First-principles data

HSE gives aluminum vacancy near the Al2O3/Al0.25Ga0.75N(0001) interface (6.0 Å into Al0.25Ga0.75N from interface 1, Ga-face Al0.25Ga0.75N (0001) / Al2O3, 4-fold N coordination) (remark: one site in one model; shallow levels aren't counted; the defect moves or rebonds away from this site) a preferred charge state in the p-type limit (Fermi level at the Al0.25Ga0.75N VBM) of 4 e and a q (EF at Al0.25Ga0.75N CBM) of -3 e.
transition-state theory on r²SCAN+rVV10 gives the reaction Si-C + HBr → Si-Br + H-C of one molecule with one Si-C bond in hydrogenated amorphous silicon carbide (SiC:H) with 42% H (modelled as Si40C44H60) (at one 1.9 Å bond picked for a low transition state, with the attacked Si bonded to 4 C, and the leaving C to 4 Si at angles of 84°, 104° and 136° to the bond) (remark: not checked against measurements; the glass is a bond-switching model; the highest of 2 saddles; rough, as the saddle's unstable mode wasn't resolved; no tunnelling or back reaction) a common logarithm of the rate per bond in s⁻¹ at sorption equilibrium with 1 bar of gas at 400 °C of 0.2 and a common logarithm of the rate per bond in s⁻¹ at sorption equilibrium with 1 bar of gas at 900 °C of 2.1.
CCSD(T)//ωB97X-D3(BJ) gives the gas-phase dissociative electron attachment e⁻ + TePhCl → TeCl + Ph⁻ (remark: not checked against measurements) a thermochemical threshold Eth(0 K) of 1.61 eV.
r²SCAN gives Cu diffusing by the vacancy mechanism in orthorhombic IrSi (space group Pnma, No. 62) (replacing iridium, paired with an iridium vacancy, b the shortest and c the longest axis) a Bader charge of Cu in the lowest-energy configuration of 0.10 e, a magnetic moment of the copper atom in the minimum-energy configuration of 0 μB, a ground-state relaxation volume of -5.0 Å3, a minimum Cu-Si distance in the ground state of 2.43 Å and a minimum Cu-Ir distance in the ground state of 2.72 Å.
PW6B95-D3(BJ)//ωB97X-D3(BJ) gives the gas-phase protolysis Ta(N(CH3)2)5 + CH3CH(CH3)OH → Ta(CH3CH(CH3)O)(N(CH3)2)4 + HN(CH3)2 (remark: the same calculation in ωB97M-V missed its lab check on activation energies) an enthalpy of activation at 298 K (singlet pathway, from separated reactants) of -26.9 kJ mol⁻¹.
ωB97X-D3(BJ) gives the product complex of the gas-phase silylation Ni(Me-amd)2 + SiH4 → Ni(Me-amd)(SiH3) + HMe-amd (singlet; HMe-amd: N,N'-dimethylacetamidine, Me-amd: N,N'-dimethylacetamidinate) a d(Ni–N) for the bond broken by the reaction of 1.90 Å, a Mayer bond order (MBO) of the Ni–N bond cleaved during the reaction of 0.54, a d(H–Si) for the bond broken by the reaction of 2.63 Å, a Mayer bond order (MBO) of the H–Si bond cleaved during the reaction of 0.03, a distance between the Ni and Si atoms that become bonded in the reaction of 2.23 Å and a Mayer bond order of the Ni–Si bond formed in the reaction of 0.91.
r²SCAN+rVV10 gives Hf(NMe2)4 adsorbed on Ge(100)-(2×1), with one SH and one H on each dimer, and every SH on the same side of the row (coverage 0.78 per nm², reacted: HfC8H25N4 (with H from the surface, on S)) (remark: not checked against measurements; other products may be lower) a reactive adsorption energy relative to the gas-phase molecule (negative = exothermic) of -1.54 eV.
r²SCAN on r²SCAN+rVV10 geometries predicts that the reaction Si-C + HCl → Si-Cl + H-C of one molecule with one Si-C bond in amorphous SiOCN with 11% H (modelled as Si40O40N18C10H14) (at one 1.98 Å bond picked for a low transition state, with the attacked Si bonded to 3 O and 1 C, and the leaving C to 2 H and 2 Si at angles of 101°, 102° and 140° to the bond) (remark: barely checked against measurements; the glass is a bond-switching model; probably about 0.2 eV too low, to judge by coupled cluster on molecules; includes a lasting rearrangement of the glass; a higher saddle may lie on the way) has a TS energy (relative to the isolated molecule and bare glass) of 0.98 eV.
r²SCAN molecular dynamics gives one impact of a neutral 25 eV Kr atom on Cl/Si0.5Ge0.5(100)-(2×1) at a coverage of 1 Cl per dimer atom (perpendicular incidence, path 0.53 Å from Cl lying 2.0 Å above the top and 1.22 Å from Ge lying at the top itself, slab temperature 0 K, at the time of largest force on the projectile) (remark: one trajectory, not a mean) a force acting on the projectile of 24.3 eV/Å, a distance r from the incident particle to the nearest Cl atom of 1.83 Å, a depth of the projectile relative to the highest host atom (positive below, negative above) of -3.47 Å and a projectile kinetic energy Ek of 12.16 eV.
r²SCAN+rVV10//rev-vdW-DF2 gives the reaction MoH2(cyclo[CCHCHCHCH])(Cp)* → MoH2(Cp)* + cyclo[CCHCHCHCH]* on Mo/N-terminated β-Mo2N(001) (remark: the same calculation in rev-vdW-DF2 missed its lab check; an adsorbate's ring lies on the surface, and has nearly left its metal) an activation energy (Ea) relative to the adsorbed reactant state of 0.21 eV.
HSE06 at r²SCAN's lattice gives Ge on Y's site next to interstitial O in cubic Y2O3 (space group Ia-3) (charge +2, C1 symmetry) a bond length r(O–O) in the defect center of 1.432 Å.
r²SCAN on HSE06 geometries gives a pair made of B incorporated on the Si sublattice and a Li interstitial in alpha-quartz SiO2 (space group P3_221, No. 154) (charge -1, spin 1/2, about C1 symmetry, nucleus: O with 2 Si at 1.60 to 1.66 Å, 1.66 Å from the atom with the most spin) (remark: this charge is never the stable one) a ¹⁷O quadrupolar coupling constant CQ of -5.25 MHz and a net unpaired spin inside the atomic Voronoi polyhedron of 0.015 electrons.